Calculated properties

Task: estimate the r2SCAN ΔSCF on r2SCAN+rVV10 geometries result for a Cl atom (in Cl3Hf; bonded to Hf, and to Al of the surface) of reacted HfCl4 (split into Cl3Hf (on Al and O) and Cl (on Al)) on bare amorphous Al2O3 (coverage 0.90 per nm²) (remark: not checked against measurements; one small patch, and a learned potential made the glass; other products may be lower).
Answer: Cl 2p3/2 CLS vs. Hf-bonded Cl in gas-phase HfCl₄ 0.02 eV, initial-state term of ΔEB(Cl 2p3/2) relative to Cl attached to Hf in HfCl₄ gas 0.74 eV and Cl 2p3/2 final-state shift (screening part only) vs. Hf-bonded Cl in HfCl₄(g) -0.72 eV

Q: What does DFT-r2SCAN give for an O vacancy in amorphous Ga2O3 (Fermi level at the conduction band minimum, against ½O2) (remark: a learned potential made the glass; not checked against measurements)?
A: The σ(E_f,min + Em,LR) over samples, q = +2 is 0.30 eV.

Task: estimate the r2SCAN+rVV10 result for perovskite SrHfO3 ((001) film at -3% biaxial strain, space group I4/mcm) (remark: not checked against measurements).
Answer: O-projected weight of the valence band edge 0.93, Hf-projected weight of the valence band edge 0.05, normalised weight w_Hf at the conduction band edge 0.80, normalised weight w_Sr at the conduction band edge 0.12 and normalised weight w_O at the conduction band edge 0.08

Task: estimate the RPBE ΔSCF on r2SCAN+rVV10 geometries result for an N atom (in C8H23HfN4; bonded to 2 C and Hf, and to W of the surface; one of 3 alike) of reacted Hf(NMe2)4 (split into C8H23HfN4 (on W) and H (on W)) on bare W(110) (coverage 0.88 per nm²) (remark: its lab check passed, but had no case like this; other products may be lower).
Answer: binding energy of the N 1s photoemission line (zero at the Fermi level, calibrated using one measured line) 398.85 eV